Relaxed structures from a DFT study of N on O's site near the interface of SiO2 on the polar faces of 4H-SiC

They can include metastable forms and reference structures, such as a clean host or a free molecule. Learned potentials proposed many of the starting structures, and made any amorphous part.

A periodic cell (C91H8NO62Si120, charge +2, net moment 1 μB), relaxed in r2SCAN:
282
Lattice="11.0972 0 0 -0.4268 11.089 0 -0.8096 0.6209 25.9901" pbc="T T T"
C 4.055 4.637 0.495
C 4.926 1.637 0.636
C 3.17 7.628 0.612
C 10.85 0.112 0.749
C 7.961 1.044 0.713
C 1.882 2.386 0.745
C 0.96 5.294 0.698
C 6.161 6.863 0.687
C 8.279 9.029 0.689
C 2.316 10.565 0.743
C 10.008 3.049 0.769
C 7.026 3.888 0.762
C 9.19 6.057 0.782
C 0.186 8.292 0.787
C 5.301 9.818 0.768
Si 3.621 2.904 1.222
Si 2.755 5.866 1.159
Si 6.584 2.176 1.335
Si 5.731 5.135 1.282
Si 7.846 7.338 1.344
Si 4.875 8.091 1.319
Si 1.899 8.828 1.329
Si 7.027 10.326 1.253
Si 4.028 11.048 1.348
Si 1.455 0.664 1.365
Si 0.593 3.575 1.373
Si 8.73 4.311 1.376
Si -0.225 6.606 1.431
Si 9.979 9.507 1.366
Si 9.63 1.365 1.482
C 2.746 5.844 3.114
C 1.467 0.671 3.248
C 6.594 2.15 3.222
C 3.617 2.899 3.153
C 8.733 4.357 3.248
C 5.726 5.111 3.184
C 7.878 7.317 3.222
C 4.877 8.072 3.205
C 1.904 8.808 3.22
C 10.001 9.522 3.248
C 7.035 10.312 3.177
C 4.034 11.036 3.23
C 9.601 1.389 3.319
C 0.616 3.611 3.25
C -0.223 6.572 3.275
Si 3.182 1.181 3.847
Si 5.305 3.388 3.833
Si 2.337 4.128 3.812
Si 7.434 5.595 3.846
Si 4.446 6.344 3.815
Si 1.498 7.079 3.845
Si 6.587 8.575 3.827
Si 6.167 0.43 3.852
Si 0.208 1.897 3.912
Si 8.295 2.633 3.88
Si 10.441 4.845 3.882
Si 9.579 7.812 3.884
Si 3.605 9.311 3.857
Si 0.618 10.031 3.872
Si 8.723 10.754 3.889
C 6.17 0.417 5.746
C 5.312 3.381 5.734
C 2.342 4.126 5.726
C 7.441 5.596 5.738
C 4.452 6.343 5.719
C 1.493 7.075 5.739
C 6.59 8.565 5.726
C 3.184 1.173 5.751
C 0.2 1.899 5.787
C 8.296 2.632 5.761
C 10.442 4.851 5.761
C 9.585 7.808 5.764
C 3.607 9.304 5.751
C 0.622 10.031 5.767
C 8.724 10.755 5.771
Si 1.482 0.669 6.399
Si 9.58 1.397 6.382
Si 6.586 2.137 6.373
Si 3.612 2.892 6.381
Si 0.639 3.629 6.378
Si 8.728 4.361 6.368
Si 5.729 5.11 6.356
Si 2.762 5.843 6.378
Si -0.215 6.578 6.369
Si 7.865 7.326 6.359
Si 4.885 8.066 6.367
Si 1.908 8.798 6.386
Si 10.013 9.533 6.396
Si 7.016 10.277 6.391
Si 4.037 11.026 6.386
C 8.73 4.361 8.246
C 5.725 5.115 8.24
C -0.212 6.585 8.245
C 7.861 7.335 8.235
C 1.478 0.674 8.289
C 9.576 1.395 8.257
C 6.58 2.13 8.256
C 3.612 2.89 8.281
C 0.643 3.632 8.259
C 2.758 5.846 8.277
C 4.886 8.066 8.262
C 1.907 8.8 8.277
C 10.011 9.539 8.28
C 7.013 10.282 8.283
C 4.034 11.024 8.283
Si 6.993 3.859 8.839
Si 9.165 6.116 8.831
Si 7.875 0.919 8.919
Si 4.883 1.653 8.941
Si 1.911 2.402 8.929
Si 10.04 3.108 8.857
Si 4.035 4.61 8.922
Si 1.055 5.348 8.917
Si 6.165 6.833 8.893
Si 3.19 7.567 8.921
Si 0.2 8.302 8.907
Si 8.299 9.046 8.906
Si 5.309 9.784 8.924
Si 2.332 10.524 8.917
Si -0.662 11.267 8.913
C 10.051 3.096 10.721
C 6.982 3.854 10.688
C 9.161 6.125 10.679
C 7.877 0.926 10.827
C 1.905 2.414 10.833
C 4.036 4.615 10.827
C 1.051 5.347 10.826
C 6.164 6.835 10.789
C 3.192 7.572 10.826
C 0.192 8.299 10.796
C 8.296 9.047 10.798
C 5.307 9.788 10.827
C 2.323 10.528 10.803
C -0.671 11.279 10.803
C 4.877 1.657 10.866
Si 8.722 4.366 11.115
Si 1.466 0.683 11.423
Si 5.765 5.101 11.405
Si -0.262 6.568 11.416
Si 7.876 7.306 11.406
Si 1.892 8.806 11.436
Si 10.008 9.549 11.414
Si 7.018 10.284 11.447
Si 9.581 1.431 11.474
Si 6.601 2.172 11.463
Si 3.596 2.91 11.515
Si 0.6 3.63 11.477
Si 2.76 5.852 11.474
Si 4.897 8.067 11.483
Si 4.014 11.007 11.484
C 8.747 4.332 12.838
C 1.473 0.68 13.275
C 5.819 5.078 13.28
C -0.284 6.535 13.314
C 7.904 7.268 13.297
C 1.879 8.799 13.305
C 10.018 9.558 13.28
C 7.033 10.268 13.326
C 9.584 1.451 13.446
C 6.621 2.178 13.386
C 0.566 3.628 13.421
C 2.785 5.862 13.374
C 4.92 8.056 13.42
C 4.003 10.983 13.395
C 3.582 2.925 13.47
Si 7.634 5.439 13.823
Si 8.35 2.881 13.907
Si 10.193 4.797 13.878
Si 1.42 7.079 13.925
Si 9.595 7.818 13.876
Si 0.616 10.05 13.91
Si 6.168 0.416 13.964
Si 3.157 1.153 13.976
Si 0.225 1.878 14.019
Si 5.346 3.412 13.983
Si 4.554 6.3 13.952
Si 6.659 8.527 13.992
Si 8.728 10.777 13.957
Si 2.243 4.203 14.071
Si 3.555 9.22 14.065
C 8.711 4.412 15.167
H 1.258 7.148 15.371
O 9.543 7.952 15.502
O 0.667 10.222 15.55
O 2.964 1.026 15.604
O 5.515 3.617 15.608
O 4.799 6.152 15.573
O 6.993 8.548 15.615
O 8.719 10.516 15.584
N 5.576 11.306 15.627
O 0.441 1.669 15.67
O 1.98 4.492 15.677
O 3.299 8.921 15.662
Si 1.538 0.55 16.25
Si 8.482 9.002 16.167
H 8.687 4.454 16.253
Si 5.183 4.899 16.55
H 10.409 1.774 17.135
Si 2.394 5.129 17.128
O 2.457 6.744 17.122
Si 3.086 8.246 17.143
Si 6.213 0.712 17.237
O 7.434 1.771 17.328
O 3.87 4.543 17.417
O 6.269 5.263 17.678
O 8.732 8.95 17.732
O 4.864 1.432 17.785
O 4.561 8.207 17.784
O 1.232 11.51 17.844
O 10.002 1.51 17.97
O 6.132 10.42 18.03
O 2.093 9.109 18.085
O 1.492 4.568 18.346
Si 8.596 2.151 18.395
O 8.726 3.774 18.505
O 8.945 6.475 18.708
Si 5.577 9.05 18.706
Si 8.38 7.973 18.972
Si 1.47 10.325 18.96
O 6.769 8.034 19.102
Si 4.542 2.198 19.185
O 2.981 2.586 19.311
Si 5.879 5.021 19.28
O 5.479 3.466 19.439
Si 8.7 5.068 19.487
O 0.043 10.02 19.639
Si 1.872 3.691 19.674
H 4.827 5.919 19.746
O 8.139 1.472 19.791
O 4.797 9.497 20.035
O 0.519 2.985 20.22
O 7.23 5.209 20.151
O 2.478 10.667 20.201
O 4.962 1.135 20.321
O 9.046 8.579 20.3
O 9.799 4.864 20.647
Si 4.032 10.741 20.702
Si 10.081 9.703 20.816
O 2.425 4.648 20.892
Si 8.656 1.173 21.284
Si -0.527 3.6 21.306
O 9.24 10.993 21.313
O 1.05 6.711 21.748
O 9.508 2.479 21.75
O -0.224 9.054 22.077
O 7.342 0.927 22.224
Si 1.637 5.256 22.174
O 4.499 10.656 22.256
O 0.392 4.235 22.512
Si 0.195 7.658 22.739
Si 5.613 11.518 23.068
O 9.96 6.816 23.187
O 2.514 5.525 23.515
O 5.225 1.569 23.847
O 1.134 7.926 24.045
O 8.82 4.469 24.093
O 4.107 3.707 24.217
O 9.766 2.036 24.314
O 5.082 5.989 24.307
O 3.94 8.186 24.261
O 6.693 8.236 24.277
O 2.396 10.124 24.328
O 8.711 10.373 24.325
O 6.153 10.648 24.314
O -0.001 11.235 24.322
O 2.612 1.596 24.359
Si 9.585 5.883 24.433
Si 3.674 5.183 24.587
Si 4.068 2.21 24.735
Si 2.442 8.565 24.743
Si 5.324 7.515 24.8
Si 7.317 9.671 24.818
Si 1.499 11.324 24.883
Si 9.633 11.625 24.867
Si 8.794 3.123 25.026
O 7.441 2.14 25.318
O -0.108 5.699 25.282
O 8.564 6.774 25.353
H 0.99 3.02 25.639
H 6.247 4.495 25.657
H -0.643 8.863 25.682
H 4.459 10.449 25.666

A periodic cell (C91H8NO62Si120, charge +1, net moment 2 μB), relaxed in r2SCAN:
282
Lattice="11.0972 0 0 -0.4268 11.089 0 -0.8096 0.6209 25.9901" pbc="T T T"
C 4.057 4.637 0.498
C 4.928 1.636 0.639
C 3.169 7.627 0.618
C 7.96 1.043 0.722
C 1.883 2.385 0.749
C 0.966 5.3 0.711
C 6.157 6.864 0.691
C 8.276 9.028 0.693
C 2.315 10.563 0.747
C 10.849 0.112 0.753
C 10.01 3.051 0.775
C 7.029 3.89 0.767
C 9.184 6.065 0.798
C 0.183 8.291 0.792
C 5.3 9.818 0.773
Si 3.622 2.902 1.224
Si 2.752 5.859 1.16
Si 6.589 2.176 1.337
Si 5.734 5.133 1.284
Si 7.849 7.328 1.343
Si 4.874 8.088 1.322
Si 1.895 8.823 1.332
Si 7.029 10.324 1.257
Si 1.456 0.663 1.368
Si 0.599 3.579 1.374
Si 8.733 4.316 1.379
Si -0.227 6.593 1.427
Si 9.98 9.503 1.367
Si 4.029 11.046 1.351
Si 9.63 1.366 1.485
C 2.748 5.844 3.117
C 6.593 2.151 3.226
C 3.618 2.899 3.155
C 5.726 5.112 3.186
C 7.875 7.319 3.225
C 4.877 8.072 3.208
C 1.904 8.807 3.223
C 7.033 10.312 3.181
C 4.033 11.037 3.232
C 1.467 0.67 3.251
C 9.6 1.389 3.321
C 0.617 3.61 3.253
C 8.734 4.357 3.253
C -0.223 6.572 3.279
C 9.999 9.522 3.251
Si 3.182 1.18 3.849
Si 5.306 3.388 3.834
Si 2.338 4.128 3.814
Si 7.435 5.595 3.847
Si 4.446 6.343 3.816
Si 1.496 7.076 3.845
Si 6.588 8.574 3.829
Si 6.168 0.43 3.853
Si 0.208 1.897 3.913
Si 8.296 2.634 3.882
Si 10.442 4.845 3.884
Si 9.579 7.808 3.883
Si 3.604 9.309 3.858
Si 0.617 10.029 3.873
Si 8.723 10.753 3.891
C 6.169 0.417 5.747
C 5.312 3.381 5.736
C 2.342 4.126 5.728
C 7.441 5.596 5.74
C 4.452 6.344 5.722
C 1.492 7.074 5.741
C 6.589 8.566 5.729
C 3.183 1.173 5.753
C 0.2 1.898 5.788
C 8.296 2.632 5.763
C 10.442 4.851 5.763
C 9.584 7.808 5.765
C 3.607 9.304 5.753
C 0.621 10.03 5.768
C 8.723 10.755 5.773
Si 1.482 0.669 6.4
Si 9.579 1.396 6.383
Si 6.586 2.138 6.374
Si 3.612 2.893 6.383
Si 0.639 3.629 6.379
Si 8.728 4.361 6.37
Si 5.729 5.111 6.358
Si 2.762 5.844 6.38
Si -0.216 6.578 6.37
Si 7.865 7.327 6.361
Si 4.884 8.066 6.368
Si 1.908 8.798 6.387
Si 10.011 9.532 6.396
Si 7.015 10.278 6.392
Si 4.037 11.026 6.387
C 8.73 4.361 8.247
C 5.725 5.115 8.242
C -0.213 6.585 8.246
C 7.861 7.335 8.237
C 1.477 0.674 8.29
C 9.576 1.395 8.257
C 6.58 2.13 8.257
C 3.612 2.889 8.282
C 0.643 3.632 8.258
C 2.758 5.845 8.278
C 4.885 8.067 8.264
C 1.906 8.8 8.278
C 10.011 9.538 8.28
C 7.013 10.282 8.284
C 4.033 11.024 8.284
Si 6.993 3.86 8.84
Si 9.163 6.116 8.832
Si 7.874 0.92 8.918
Si 4.882 1.655 8.94
Si 1.91 2.403 8.928
Si 10.039 3.108 8.856
Si 4.034 4.611 8.921
Si 1.054 5.349 8.916
Si 6.164 6.833 8.894
Si 3.189 7.568 8.921
Si 0.199 8.303 8.907
Si 8.298 9.047 8.906
Si 5.308 9.785 8.924
Si 2.331 10.524 8.917
Si -0.664 11.268 8.913
C 10.05 3.097 10.718
C 6.983 3.854 10.69
C 9.161 6.123 10.68
C 7.877 0.926 10.827
C 1.905 2.414 10.833
C 4.036 4.614 10.827
C 1.05 5.347 10.825
C 6.164 6.834 10.79
C 3.192 7.572 10.826
C 0.192 8.299 10.796
C 8.296 9.046 10.799
C 5.307 9.788 10.827
C 2.323 10.528 10.804
C -0.671 11.278 10.803
C 4.878 1.656 10.866
Si 8.727 4.361 11.114
Si 1.467 0.681 11.42
Si 5.768 5.098 11.402
Si -0.26 6.566 11.413
Si 7.879 7.304 11.403
Si 1.893 8.805 11.433
Si 10.01 9.547 11.41
Si 7.019 10.282 11.443
Si 9.583 1.43 11.468
Si 6.603 2.171 11.459
Si 3.597 2.908 11.51
Si 0.601 3.627 11.471
Si 2.762 5.85 11.469
Si 4.898 8.066 11.479
Si 4.016 11.006 11.48
C 8.741 4.338 12.838
C 1.472 0.68 13.274
C 5.815 5.081 13.28
C -0.285 6.536 13.313
C 7.901 7.271 13.297
C 1.877 8.8 13.304
C 10.016 9.56 13.279
C 7.031 10.269 13.325
C 9.582 1.453 13.444
C 6.619 2.178 13.384
C 0.564 3.628 13.421
C 2.783 5.862 13.373
C 4.918 8.057 13.42
C 4.002 10.985 13.394
C 3.58 2.925 13.469
Si 7.634 5.439 13.817
Si 8.351 2.881 13.9
Si 10.193 4.796 13.872
Si 4.553 6.3 13.946
Si 1.42 7.078 13.918
Si 9.595 7.818 13.87
Si 0.617 10.049 13.904
Si 6.169 0.418 13.959
Si 3.157 1.153 13.971
Si 0.224 1.877 14.012
Si 5.346 3.412 13.976
Si 6.659 8.527 13.986
Si 8.728 10.777 13.95
Si 2.244 4.201 14.063
Si 3.555 9.221 14.058
C 8.713 4.41 15.165
H 1.26 7.148 15.366
O 9.543 7.952 15.499
O 0.668 10.22 15.547
O 2.963 1.027 15.602
O 5.511 3.615 15.605
O 4.793 6.153 15.571
O 6.991 8.549 15.614
O 8.719 10.517 15.581
N 5.577 11.305 15.623
O 0.437 1.667 15.668
O 1.985 4.489 15.675
O 3.3 8.924 15.66
Si 1.536 0.55 16.242
Si 8.482 9.003 16.158
H 8.692 4.45 16.251
Si 5.182 4.899 16.542
H 10.399 1.761 17.115
Si 2.397 5.129 17.121
O 2.458 6.745 17.123
Si 3.086 8.247 17.136
Si 6.21 0.713 17.228
O 7.429 1.775 17.332
O 3.873 4.546 17.419
O 6.27 5.263 17.672
O 8.732 8.95 17.726
O 4.86 1.432 17.781
O 4.561 8.209 17.783
O 1.23 11.508 17.839
O 10 1.513 17.961
O 6.13 10.425 18.031
O 2.094 9.107 18.085
O 1.495 4.571 18.342
Si 8.596 2.151 18.392
O 8.726 3.773 18.511
O 8.944 6.476 18.709
Si 5.577 9.053 18.703
Si 8.38 7.976 18.966
Si 1.472 10.326 18.955
O 6.769 8.037 19.099
Si 4.541 2.199 19.18
O 2.981 2.588 19.31
Si 5.878 5.021 19.271
O 5.479 3.466 19.435
Si 8.698 5.068 19.488
O 0.047 10.019 19.641
Si 1.872 3.695 19.67
H 4.826 5.919 19.738
O 8.147 1.467 19.79
O 4.799 9.498 20.035
O 7.226 5.211 20.148
O 0.517 2.99 20.213
O 2.482 10.669 20.196
O 4.963 1.137 20.317
O 9.047 8.581 20.294
O 9.796 4.865 20.65
Si 4.035 10.743 20.702
Si 10.084 9.699 20.817
O 2.425 4.651 20.889
Si 8.659 1.171 21.285
Si -0.526 3.601 21.306
O 9.244 10.991 21.313
O 9.512 2.477 21.747
O 1.048 6.708 21.751
O -0.225 9.046 22.077
O 7.343 0.927 22.22
Si 1.64 5.256 22.177
O 4.502 10.66 22.254
O 0.398 4.23 22.508
Si 0.192 7.652 22.749
Si 5.615 11.522 23.073
O 9.96 6.811 23.195
O 2.521 5.525 23.513
O 5.223 1.575 23.84
O 1.136 7.923 24.047
O 8.826 4.468 24.095
O 4.102 3.706 24.218
O 9.768 2.037 24.317
O 5.081 5.99 24.308
O 3.936 8.184 24.263
O 6.682 8.245 24.274
O 2.391 10.12 24.33
O 8.708 10.377 24.327
O 6.156 10.655 24.317
O -0.002 11.237 24.326
O 2.615 1.59 24.361
Si 9.587 5.884 24.454
Si 3.675 5.183 24.596
Si 4.069 2.21 24.741
Si 5.321 7.515 24.808
Si 2.44 8.563 24.753
Si 7.316 9.672 24.826
Si 1.498 11.322 24.891
Si 9.632 11.627 24.875
Si 8.796 3.126 25.034
O 7.444 2.142 25.32
O -0.1 5.677 25.281
O 8.553 6.772 25.351
H 0.991 3.017 25.644
H 6.251 4.498 25.662
H -0.646 8.864 25.687
H 4.458 10.448 25.671

A periodic cell (C91H8NO62Si120, charge -1), relaxed in r2SCAN:
282
Lattice="11.0972 0 0 -0.4268 11.089 0 -0.8096 0.6209 25.9901" pbc="T T T"
C 4.059 4.629 0.502
C 4.928 1.629 0.642
C 3.168 7.618 0.624
C 7.959 1.034 0.729
C 0.97 5.294 0.722
C 6.156 6.856 0.695
C 8.274 9.019 0.698
C 10.849 0.102 0.759
C 1.883 2.375 0.752
C 10.012 3.045 0.78
C 7.031 3.882 0.771
C 9.181 6.059 0.809
C 0.181 8.281 0.796
C 5.3 9.809 0.777
C 2.315 10.553 0.753
Si 3.623 2.892 1.23
Si 2.752 5.846 1.167
Si 6.593 2.167 1.342
Si 5.736 5.123 1.29
Si 7.852 7.313 1.348
Si 4.875 8.078 1.328
Si 1.893 8.81 1.338
Si 7.031 10.313 1.264
Si 1.457 0.653 1.374
Si 0.603 3.572 1.378
Si 8.735 4.309 1.385
Si -0.228 6.577 1.43
Si 9.981 9.491 1.373
Si 4.031 11.036 1.357
Si 9.631 1.357 1.489
C 2.748 5.835 3.12
C 6.592 2.143 3.228
C 3.618 2.89 3.156
C 5.727 5.103 3.188
C 7.874 7.31 3.228
C 4.876 8.063 3.211
C 1.903 8.797 3.225
C 7.032 10.304 3.184
C 4.033 11.028 3.234
C 1.467 0.66 3.253
C 9.6 1.379 3.322
C 0.617 3.601 3.255
C 8.734 4.348 3.256
C -0.223 6.563 3.282
C 9.998 9.512 3.253
Si 5.308 3.378 3.839
Si 2.339 4.117 3.819
Si 4.447 6.332 3.821
Si 1.495 7.063 3.848
Si 6.59 8.562 3.833
Si 6.169 0.42 3.856
Si 3.183 1.17 3.853
Si 0.208 1.887 3.916
Si 8.296 2.624 3.886
Si 10.443 4.835 3.888
Si 7.436 5.585 3.851
Si 9.58 7.795 3.885
Si 3.605 9.298 3.861
Si 0.617 10.018 3.876
Si 8.724 10.742 3.894
C 6.169 0.408 5.746
C 5.311 3.372 5.737
C 2.341 4.117 5.728
C 7.44 5.586 5.74
C 4.452 6.334 5.722
C 1.492 7.064 5.741
C 6.589 8.556 5.73
C 3.182 1.165 5.753
C 0.199 1.889 5.787
C 8.295 2.623 5.763
C 10.442 4.84 5.764
C 9.583 7.798 5.765
C 3.606 9.295 5.753
C 0.621 10.021 5.768
C 8.723 10.746 5.772
Si 1.48 0.661 6.402
Si 9.577 1.387 6.386
Si 6.584 2.129 6.377
Si 3.611 2.884 6.386
Si 0.638 3.62 6.382
Si 8.726 4.352 6.373
Si 5.728 5.102 6.361
Si 2.761 5.835 6.383
Si -0.218 6.569 6.373
Si 7.863 7.318 6.363
Si 4.883 8.058 6.371
Si 1.906 8.789 6.389
Si 10.01 9.523 6.398
Si 7.014 10.269 6.395
Si 4.035 11.018 6.39
C 8.731 4.35 8.245
C 5.725 5.104 8.24
C -0.213 6.574 8.245
C 7.861 7.323 8.234
C 1.477 0.664 8.286
C 9.576 1.384 8.254
C 6.58 2.12 8.254
C 3.612 2.879 8.281
C 0.643 3.621 8.257
C 2.758 5.834 8.278
C 4.885 8.056 8.261
C 1.906 8.788 8.273
C 10.012 9.528 8.277
C 7.014 10.272 8.28
C 4.033 11.013 8.28
Si 6.992 3.851 8.841
Si 9.161 6.106 8.833
Si 7.872 0.91 8.919
Si 4.881 1.645 8.943
Si 1.909 2.393 8.93
Si 10.038 3.099 8.856
Si 4.033 4.601 8.924
Si 1.052 5.339 8.918
Si 6.163 6.824 8.895
Si 3.188 7.559 8.922
Si 0.197 8.293 8.906
Si 8.297 9.037 8.905
Si 5.308 9.776 8.925
Si 2.328 10.515 8.915
Si -0.666 11.259 8.912
C 10.05 3.087 10.714
C 6.984 3.843 10.685
C 9.162 6.111 10.678
C 7.876 0.914 10.819
C 1.906 2.402 10.832
C 4.037 4.602 10.827
C 1.052 5.335 10.824
C 6.165 6.823 10.788
C 3.192 7.561 10.824
C 0.193 8.286 10.791
C 8.297 9.034 10.789
C 5.308 9.776 10.819
C 2.319 10.515 10.792
C -0.671 11.266 10.799
C 4.877 1.643 10.86
Si 8.729 4.346 11.113
Si 1.47 0.665 11.419
Si 5.772 5.084 11.403
Si -0.258 6.554 11.41
Si 7.882 7.293 11.4
Si 1.895 8.794 11.429
Si 10.011 9.534 11.405
Si 7.021 10.269 11.446
Si 9.581 1.416 11.462
Si 6.603 2.155 11.462
Si 3.602 2.891 11.511
Si 0.603 3.613 11.468
Si 2.766 5.837 11.467
Si 4.902 8.057 11.477
Si 4.014 10.99 11.481
C 8.739 4.33 12.835
C 1.474 0.67 13.272
C 5.813 5.072 13.281
C -0.284 6.525 13.31
C 7.9 7.263 13.293
C 1.877 8.789 13.299
C 10.016 9.549 13.27
C 7.027 10.263 13.308
C 9.579 1.443 13.431
C 6.619 2.169 13.366
C 0.565 3.617 13.421
C 2.785 5.852 13.371
C 4.919 8.05 13.416
C 4.002 10.969 13.365
C 3.584 2.911 13.47
Si 7.634 5.431 13.809
Si 8.339 2.863 13.886
Si 10.191 4.782 13.865
Si 4.559 6.295 13.941
Si 1.423 7.069 13.91
Si 9.595 7.809 13.862
Si 0.616 10.038 13.894
Si 8.713 10.766 13.936
Si 6.157 0.404 14.029
Si 3.176 1.13 13.973
Si 0.218 1.861 13.999
Si 5.356 3.388 13.974
Si 6.663 8.536 13.976
Si 3.563 9.229 14.042
Si 2.25 4.186 14.057
C 8.713 4.395 15.158
H 1.263 7.135 15.358
O 9.546 7.939 15.494
O 0.665 10.207 15.542
O 2.934 1.036 15.6
O 5.515 3.623 15.602
O 4.793 6.155 15.573
O 7.002 8.536 15.606
O 3.292 8.918 15.646
O 8.758 10.504 15.566
N 5.575 11.411 15.621
O 0.405 1.65 15.662
O 1.995 4.489 15.675
Si 8.486 9.004 16.142
Si 1.518 0.545 16.229
H 8.691 4.434 16.244
Si 5.188 4.897 16.536
H 10.324 1.714 17.089
Si 2.408 5.139 17.114
O 2.47 6.755 17.13
Si 3.095 8.264 17.124
Si 6.184 0.746 17.155
O 7.358 1.871 17.402
O 3.88 4.554 17.425
O 6.271 5.258 17.679
O 8.746 8.955 17.713
O 4.841 1.444 17.834
O 4.563 8.245 17.783
O 1.204 11.508 17.833
O 9.956 1.52 17.962
O 2.094 9.113 18.083
O 6.125 10.486 18.059
O 1.502 4.59 18.342
Si 8.56 2.178 18.407
O 8.75 3.799 18.556
O 8.941 6.503 18.74
Si 5.58 9.113 18.688
Si 1.478 10.337 18.947
Si 8.37 8.008 18.962
O 6.763 8.076 19.093
Si 4.538 2.211 19.207
O 2.967 2.597 19.343
Si 5.863 5.042 19.274
O 5.442 3.504 19.493
Si 8.687 5.096 19.516
Si 1.868 3.715 19.671
H 4.824 5.967 19.721
O 0.061 10.024 19.657
O 8.153 1.498 19.824
O 4.796 9.516 20.04
O 0.498 3.033 20.214
O 7.208 5.24 20.159
O 2.486 10.687 20.191
O 9.032 8.621 20.294
O 4.944 1.177 20.385
O 9.771 4.902 20.699
Si 4.039 10.762 20.706
Si 10.086 9.718 20.822
O 2.42 4.673 20.894
Si 8.669 1.19 21.305
Si -0.537 3.631 21.32
O 9.266 11.017 21.334
O 9.518 2.497 21.777
O 1.045 6.722 21.761
O -0.239 9.048 22.087
O 7.357 0.93 22.246
Si 1.641 5.27 22.184
O 4.51 10.651 22.264
O 0.401 4.245 22.522
Si 0.182 7.657 22.759
Si 5.618 11.521 23.079
O 9.956 6.81 23.207
O 2.527 5.537 23.518
O 5.223 1.576 23.845
O 8.832 4.459 24.099
O 1.127 7.926 24.057
O 4.084 3.699 24.217
O 9.776 2.031 24.328
O 5.082 5.981 24.312
O 3.93 8.169 24.268
O 6.673 8.244 24.274
O 2.391 10.111 24.336
O 8.706 10.372 24.332
O 6.155 10.655 24.327
O -0.002 11.226 24.332
O 2.616 1.577 24.364
Si 9.589 5.878 24.467
Si 3.673 5.179 24.606
Si 4.067 2.204 24.748
Si 5.319 7.507 24.817
Si 2.437 8.555 24.765
Si 7.312 9.668 24.836
Si 1.498 11.311 24.901
Si 9.632 11.619 24.886
Si 8.8 3.12 25.043
O 7.448 2.138 25.321
O -0.096 5.661 25.282
O 8.544 6.76 25.351
H 0.992 3.007 25.647
H 6.253 4.491 25.666
H -0.648 8.855 25.691
H 4.458 10.44 25.675
